Computed values

[r²SCAN] a-Fe65Co24B11 (remark: a learned potential made the glass): mass per unit volume = 7.750 g/cc, CN_avg = 12.4, bond length (mean) = 2.511 Å, formation energy per atom (E_form) = 0.0487 eV/atom
[r²SCAN] non-crystalline 60In2O3·40GeO2 (remark: a learned potential made the glass): ε(0) = 14.8
[r²SCAN] non-crystalline 51.3Ta2O5·22.6La2O3·26.1HfO2 (remark: a learned potential made the glass): ε(0) = 20.2
[r2SCAN with HSE06's shift] non-crystalline Ge18As41Te41 (remark: a learned potential made the glass): refractive index at 1550 nm = 4.250